Calculated properties

| crystal | system | method | remark | result |
|---|---|---|---|---|
| non-crystalline Hf₂Si₂O₅N₂ | reaction Si-N + HCl → Si-Cl + H-N of one molecule with one Si-N bond, at one 1.75 Å bond picked for a low transition state, with the attacked Si bonded to 2 O and 2 N, and the leaving N to 3 Si at angles of 110° and 120° to the bond | rev-vdW-DF2 on r²SCAN+rVV10 geometries | barely checked against measurements; a learned potential made the glass; other bonds change too; probably about 0.2 eV too low, to judge by coupled cluster on molecules; the search is unsure in glasses with a metal; the attacked bond doesn't fully break; a higher saddle may lie on the way | reaction barrier measured from the free molecule and the empty glass 1.44 eV |
| Si₅₂N₅₆H₁₆ model of Si-rich a-SiN:H with 13% hydrogen content | reaction Si-Si + NH3 → Si-NH2 + H-Si of one molecule with one Si-Si bond, at one 2.36 Å bond picked as typical, with the attacked Si bonded to 1 H, 2 N and 1 Si, and the leaving Si to 3 N and 1 Si at angles of 104°, 107° and 116° to the bond | PBE0-D3(BJ) on r²SCAN+rVV10 geometries | barely checked against measurements; the glass is a bond-switching model; probably about 0.2 eV too low, to judge by coupled cluster on molecules | reaction barrier measured from the free molecule and the empty glass 2.11 eV; activation energy E_a from the lowest-energy pre-reaction state at the bond 1.29 eV |
| amorphous SiOCN with 11% H (modelled as Si40O40N18C10H14) | reaction Si-C + HCl → Si-Cl + H-C of one molecule with one Si-C bond, at one 1.88 Å bond picked as typical, with the attacked Si bonded to 2 O, 1 N and 1 C, and the leaving C to 4 Si at angles of 105°, 111° and 122° to the bond | rev-vdW-DF2 on r²SCAN+rVV10 geometries | barely checked against measurements; the glass is a bond-switching model; probably about 0.2 eV too low, to judge by coupled cluster on molecules; the highest of 2 saddles; a higher saddle may lie on the way | reaction barrier measured from the free molecule and the empty glass 1.84 eV; activation energy E_a from the lowest-energy pre-reaction state at the bond 2.27 eV |
| hydroxylated α-quartz SiO₂(101̄0) with 7.6 vicinal silanols nm⁻² | etch step (*O)SiF3 + HF(g) + NH3(g) → *OH + NH3(g) + SiF4(g) (HF breaking the last Si-O back bond, with NH3 as the proton's relay; once the site has reacted with 2 HF), 1.31 nm² cell | HSE06-D3(BJ)//r²SCAN+rVV10 with a CCSD(T) cluster correction | r2SCAN+rVV10 missed its lab check on barriers; a higher saddle may lie on the way | transition-state energy minus the sum of the isolated reactant energies -0.02 eV; reverse barrier height measured from the adsorbed product state 0.99 eV |
| (101̄0)-oriented β-Si₃N₄ covered by NH₂ and NH species at respective areal densities of 4.5 and 4.5 per nm² | etch step (*N)3Si(NH2) + HF(g) + H2O(g) → (*N)3SiF + H2O(g) + NH3(g) (HF replacing NH2, with H2O as the proton's relay), 1.32 nm² cell | RPBE//r²SCAN+rVV10 | r2SCAN+rVV10 missed its lab check on barriers | transition-state energy minus the sum of the isolated reactant energies -0.07 eV; reverse barrier height measured from the adsorbed product state 1.31 eV |
| amorphous silicon oxycarbide with 9% C and no H (modelled as Si42C10O64) | reaction Si-O + H2S → Si-SH + H-O of one molecule with one Si-O bond, at one 1.63 Å bond picked as typical, with the attacked Si bonded to 4 O, and the leaving O to 2 Si at an angle of 134° to the bond | PBE0-D3(BJ) on r²SCAN+rVV10 geometries | barely checked against measurements; the glass is a bond-switching model; probably about 0.2 eV too low, to judge by coupled cluster on molecules | reaction barrier measured from the free molecule and the empty glass 2.39 eV; activation energy E_a from the lowest-energy pre-reaction state at the bond 2.91 eV |
| non-crystalline La₂Si₂O₇ | reaction Si-O + NH3 → Si-NH2 + H-O of one molecule with one Si-O bond, at one 1.64 Å bond picked for a low product, with the attacked Si bonded to 4 O, and the leaving O to 1 Si and 2 La at angles of 86° and 165° to the bond | r²SCAN on r²SCAN+rVV10 geometries | barely checked against measurements; a learned potential made the glass; other bonds change too; probably about 0.2 eV too low, to judge by coupled cluster on molecules; the search is unsure in glasses with a metal | reaction barrier measured from the free molecule and the empty glass 1.98 eV |
| SiOₓ glass (x = 1.5, simulated as Si₄₄O₆₆) | reaction Si-O + HCl → Si-Cl + H-O of one molecule with one Si-O bond, at one 1.63 Å bond picked for a low product, with the attacked Si bonded to 4 O, and the leaving O to 2 Si at an angle of 153° to the bond | PBE0-D3(BJ) on r²SCAN+rVV10 geometries | barely checked against measurements; the glass is a bond-switching model; probably about 0.2 eV too low, to judge by coupled cluster on molecules | reaction barrier measured from the free molecule and the empty glass 1.20 eV; activation energy E_a from the lowest-energy pre-reaction state at the bond 1.27 eV |
| non-crystalline GeS₂ | reaction S-S + HBr → S-Br + H-S of one molecule with one S-S bond, at one 2.06 Å bond picked as typical, with the attacked S bonded to 1 S and 1 Ge, and the leaving S to 1 S and 1 Ge at an angle of 94° to the bond | r²SCAN on r²SCAN+rVV10 geometries | barely checked against measurements; a learned potential made the glass; probably about 0.2 eV too low, to judge by coupled cluster on molecules | reaction barrier measured from the free molecule and the empty glass 1.47 eV; activation energy E_a from the lowest-energy pre-reaction state at the bond 1.62 eV |
| non-crystalline Si₂N₂O | reaction Si-N + H2S → Si-SH + H-N of one molecule with one Si-N bond, at one 1.69 Å bond picked as typical, with the attacked Si bonded to 3 N and 1 O, and the leaving N to 3 Si at angles of 121° and 139° to the bond | PBE0-D3(BJ) on r²SCAN+rVV10 geometries | barely checked against measurements; a learned potential made the glass; other bonds change too; probably about 0.2 eV too low, to judge by coupled cluster on molecules; the attacked bond doesn't fully break | reaction barrier measured from the free molecule and the empty glass 3.03 eV; activation energy E_a from the lowest-energy pre-reaction state at the bond 0.59 eV |
| non-crystalline HfSiO₄ | reaction Hf-O + CH3OH → Hf-OCH3 + H-O of one molecule with one Hf-O bond, at one 1.87 Å bond picked for a low product, with the attacked Hf bonded to 6 O, and the leaving O to 2 Hf at an angle of 149° to the bond | r²SCAN on r²SCAN+rVV10 geometries | barely checked against measurements; a learned potential made the glass; other bonds change too; probably about 0.2 eV too low, to judge by coupled cluster on molecules; the search is unsure in glasses with a metal; the attacked bond doesn't fully break | reaction barrier measured from the free molecule and the empty glass 0.33 eV; activation energy E_a from the lowest-energy pre-reaction state at the bond 0.35 eV |
| non-crystalline Al₃O₃N | reaction Al-O + HBr → Al-Br + H-O of one molecule with one Al-O bond, mean over 2 typical bonds | r²SCAN+rVV10 | barely checked against measurements; a learned potential made the glass; probably about 0.2 eV too low, to judge by coupled cluster on molecules; the search is unsure in glasses with a metal; many such bonds gave no path; the molecule may have easier ways to react; at some sites the attacked bond doesn't fully break | reaction barrier measured from the free molecule and the empty glass 4.51 eV |
| non-crystalline As₂Se₃ | reaction As-As + HCl → As-Cl + H-As of one molecule with one As-As bond, at one 2.48 Å bond picked as typical, with the attacked As bonded to 2 Se and 1 As, and the leaving As to 2 Se and 1 As at angles of 97° and 102° to the bond | r²SCAN on r²SCAN+rVV10 geometries | barely checked against measurements; a learned potential made the glass; probably about 0.2 eV too low, to judge by coupled cluster on molecules; the attacked bond doesn't fully break | reaction barrier measured from the free molecule and the empty glass 1.44 eV; activation energy E_a from the lowest-energy pre-reaction state at the bond 1.36 eV |
| non-crystalline SnO₂ | reaction Sn-O + CH3OH → Sn-OCH3 + H-O of one molecule with one Sn-O bond, at one 1.93 Å bond picked for a low transition state, with the attacked Sn bonded to 5 O, and the leaving O to 2 Sn at an angle of 141° to the bond | r²SCAN on r²SCAN+rVV10 geometries | barely checked against measurements; a learned potential made the glass; other bonds change too; probably about 0.2 eV too low, to judge by coupled cluster on molecules; the search is unsure in glasses with a metal; the attacked bond doesn't fully break | reaction barrier measured from the free molecule and the empty glass 1.88 eV; activation energy E_a from the lowest-energy pre-reaction state at the bond 0.60 eV |
| non-crystalline Nb₂O₅ | reaction Nb-O + NH3 → Nb-NH2 + H-O of one molecule with one Nb-O bond, at one 1.86 Å bond picked for a low product, with the attacked Nb bonded to 5 O, and the leaving O to 2 Nb at an angle of 110° to the bond | PBE0-D3(BJ) on r²SCAN+rVV10 geometries | barely checked against measurements; a learned potential made the glass; other bonds change too; probably about 0.2 eV too low, to judge by coupled cluster on molecules; the search is unsure in glasses with a metal; the attacked bond doesn't fully break; counted from a lower form of the glass | reaction barrier measured from the free molecule and the empty glass 0.20 eV |
| non-crystalline Ta₃N₅ | reaction Ta-N + NH3 → Ta-NH2 + H-N of one molecule with one Ta-N bond, at one 1.97 Å bond picked for a low transition state, with the attacked Ta bonded to 5 N, and the leaving N to 3 Ta at angles of 100° and 135° to the bond | PBE0-D3(BJ) on r²SCAN+rVV10 geometries | barely checked against measurements; a learned potential made the glass; other bonds change too; probably about 0.2 eV too low, to judge by coupled cluster on molecules; the search is unsure in glasses with a metal; the attacked bond doesn't fully break | reaction barrier measured from the free molecule and the empty glass 0.17 eV |
| non-crystalline GeSe | reaction Ge-Ge + HF → Ge-F + H-Ge of one molecule with one Ge-Ge bond, at one 2.53 Å bond picked as typical, with the attacked Ge bonded to 2 Se and 2 Ge, and the leaving Ge to 2 Se and 2 Ge at angles of 95°, 108° and 139° to the bond | PBE0-D3(BJ) on r²SCAN+rVV10 geometries | barely checked against measurements; a learned potential made the glass; probably about 0.2 eV too low, to judge by coupled cluster on molecules | reaction barrier measured from the free molecule and the empty glass 1.92 eV; activation energy E_a from the lowest-energy pre-reaction state at the bond 2.11 eV |
| amorphous Ga2O3 | reaction Ga-O + NH3 → Ga-NH2 + H-O of one molecule with one Ga-O bond, at one 2.01 Å bond picked as typical, with the attacked Ga bonded to 6 O, and the leaving O to 3 Ga at angles of 112° and 136° to the bond | r²SCAN+rVV10 | barely checked against measurements; a learned potential made the glass; other bonds change too; probably about 0.2 eV too low, to judge by coupled cluster on molecules; the search is unsure in glasses with a metal; includes a lasting rearrangement of the glass; a higher saddle may lie on the way | reaction barrier measured from the free molecule and the empty glass 2.05 eV |
| organosilica glass (SiCOH) with Si:CH3 = 3:1 (model composition Si₃₀C₁₀O₅₅H₃₀) | reaction Si-O + H2S → Si-SH + H-O of one molecule with one Si-O bond, mean over 3 typical bonds | PBE0-D3(BJ) on r²SCAN+rVV10 geometries | barely checked against measurements; the glass is a bond-switching model; probably about 0.2 eV too low, to judge by coupled cluster on molecules; at some sites the attacked bond doesn't fully break | reaction barrier measured from the free molecule and the empty glass 2.04 eV; activation energy E_a from the lowest-energy pre-reaction state at the bond 2.34 eV |
| F-terminated Si(110) with one F per top-layer Si atom | etch step (*Si)SiF3 + Br(g) → *Si• + SiBrF3(g) (Br• breaking the last Si-Si back bond; once the site has reacted with 2 F2), 1.25 nm² cell | rev-vdW-DF2//r²SCAN+rVV10 | r2SCAN+rVV10 missed its lab check on barriers; a lower path may exist; semilocal DFT tends to lower or remove radicals' barriers; without the halogen atom's spin-orbit coupling | relative energy of the transition state, with the separated reactants as zero 0.14 eV |
| a-Si:H supercell of composition H₁₂Si₁₀₈ (hydrogen atomic fraction 10%) | reaction Si-Si + H2S → Si-SH + H-Si of one molecule with one Si-Si bond, at one 2.29 Å bond picked as typical, with the attacked Si bonded to 1 H and 3 Si, and the leaving Si to 4 Si at angles of 103°, 113° and 123° to the bond | PBE0-D3(BJ) on r²SCAN+rVV10 geometries | barely checked against measurements; a learned potential made the glass; some cells of the glass have a lower form; probably about 0.2 eV too low, to judge by coupled cluster on molecules; the attacked bond doesn't fully break | reaction barrier measured from the free molecule and the empty glass 1.48 eV |
| amorphous Si4O5N2 | reaction Si-N + HBr → Si-Br + H-N of one molecule with one Si-N bond, mean over 3 typical bonds | r²SCAN+rVV10 | barely checked against measurements; a learned potential made the glass; probably about 0.2 eV too low, to judge by coupled cluster on molecules; many such bonds gave no path; at some sites the attacked bond doesn't fully break | reaction barrier measured from the free molecule and the empty glass 1.66 eV; activation energy E_a from the lowest-energy pre-reaction state at the bond 1.66 eV |
| Cl-terminated Ge(001)-(2×1) | reaction SiH2(g) + Cl* → SiH2Cl* (insertion in a surface bond) at a surface Sn atom next to Ge, 2.56 nm² cell | HSE06-D3(BJ)//r²SCAN+rVV10 | not checked against measurements; a lower path may exist; a structure isn't fully relaxed | ΔE‡ measured from the infinitely separated reactants -1.66 eV |
| carbon-doped oxide (SiCOH) with one CH3 per Si (amorphous Si₂₂C₂₂O₃₃H₆₆ model) | reaction Si-CH3 + CH3OH → Si-OCH3 + CH4 of one molecule with one Si-CH3 bond, at one 1.85 Å bond picked for a low product, with the attacked Si bonded to 3 O and 1 C, and the leaving C to 3 H and 1 Si at angles of 111°, 111° and 112° to the bond | r²SCAN on r²SCAN+rVV10 geometries | barely checked against measurements; the glass is a bond-switching model; probably about 0.2 eV too low, to judge by coupled cluster on molecules | reaction barrier measured from the free molecule and the empty glass 1.94 eV; activation energy E_a from the lowest-energy pre-reaction state at the bond 1.65 eV |